Computed values

Al₂Rh (P4/mmm) was studied in MACE-MPA-0 (machine-learned potential), where its bulk modulus K equals 135 GPa.
Within PET-OMat-S (machine-learned potential), ordered GeS₀.₇₅Se₀.₂₅ (Cmmm) is found to have a bulk modulus K of 60 GPa.
ordered Mg₀.₅Cd₀.₂₅Zn₀.₂₅S (P4/mmm) was studied in SevenNet-l3i5 (machine-learned potential), where its bulk modulus K equals 75 GPa.
GaAl₂N₃ (I4/mmm) was studied in GGA-PBEsol, where its bulk modulus K equals 253 GPa.
Within GGA-PBEsol, PdK₂F₄ (P4/mmm) is found to have a bulk modulus K of 24 GPa.
HfGeO₄ (Cmmm) was studied in MACE-MPA-0+D3(BJ) (machine-learned potential), where its bulk modulus K equals 202 GPa. In experiments on HfGeO4 (I41/a), the bulk modulus is 242 GPa.
Within PET-MAD-S 1.6+D3(BJ) (machine-learned potential), ordered CdCl₁.₅Br₀.₅ (P3m1) is found to have a bulk modulus K of 23 GPa.
Within MACE-MPA-0 (machine-learned potential), Ta₂ZrCaO₈ (C2) is found to have a bulk modulus K of 154 GPa.